Simulation summary

Mo$_{2}$Se$_{3}$Te, 2D sheet / PBEsol (remark: doubtful) / ionization potential (IP) 5.00 eV
TlVC₂(112̄0) surface in R3m, d_slab = 5.2 Å / LDA / specific surface energy 1.66 J/m2
TaS$_{2}$, P$_{\mathrm{S}}$ in a sheet, 1 of 24 replaced / PBEsol / lattice parameter a 3.333 Å / vertical distance between the top and bottom atoms 3.148 Å / mean distance between the dopant and its 3 nearest neighbours 2.458 Å / areal strain based on area per atom 0.246 %
Au$_{4}$ZrLu in C2/m, no. 12 / r²SCAN / density of electronic states g(E) within roughly 0.4 eV on either side of the Fermi level 0.304 states/eV per atom
VTaO$_{5}$ in Pmn2$_{1}$, no. 31 / HSEsol / calculated minimum direct band gap 3.323 eV
BiNaSe$_{2}$ in Fd-3m, no. 227, (001) surface plane, 9.1 Å thick film / HSE06@PBE / electron affinity 3.37 eV
Ti2SiGe in C2/m / r²SCAN (remark: doubtful: it includes the strain energy of another functional's geometry) / formation energy -0.50 eV atom⁻¹
NbBiSn$_{2}$O$_{6}$ in R3, no. 146 / MS2 / calculated minimum direct band gap 2.342 eV
zircon-type ZrSiO$_{4}$, (110) surface plane, 4.6 Å thick film / HSE06@PBE / calculated electronic band gap 6.02 eV; vs expt.: bulk ZrSiO4 (body-centred tetragonal, I41/amd): band gap 6.5 eV (approximate)
SnHf$_{3}$Ge$_{2}$Si$_{2}$O$_{16}$ in C2, no. 5 / SevenNet-l3i5 (machine-learned potential) / cell volume per atom 10.3 Å³ per atom
Ga3Al2Sb5 in R3m, (11-20) surface, 8.7 Å film / PBEsol / electron affinity 4.11 eV
In$_{2}$PAs in Pmn2$_{1}$, no. 31, Sb$_{\mathrm{As}}$, 1 of 8 replaced / PBEsol / substitutional energy 0.44 eV
BiY$_{2}$O$_{2}$ in I4/mmm, no. 139, (100) surface plane, 3.9 Å thick film / LDA / specific surface energy 1.12 J/m2
Mg2ZnCl6 in C2/m, sheet, 2 layers / PBE+D3 / ionization potential (IP) 7.91 eV
zinc-blende SnC in F-43m, (110) surface, 10.7 Å film, hydrogen-capped / WC / electron affinity 2.66 eV
NbTaO$_{5}$ in P2/m, no. 10, W$_{\mathrm{Nb}}$, 1 of 4 replaced / PBEsol / calculated energy separation between the highest filled and lowest empty states 0.000 eV